CdSnGeZnO4 (space group Pm, no. 6) by MACE-MPA-0 (machine-learned potential) (remark: doubtful: the cell and its end members may not have kept one structure) → energy of mixing from CdSn2ZnO4 and CdGe2ZnO4 in the Pm structure 34.88 meV/atom